DFT results

Within r2SCAN+rVV10, As(0001) [R-3m] on MgBr$_2$(0001) [P-3m1] (remark: this method failed a lab check: work of separation) is found to have a separation work of 0.233 J/m².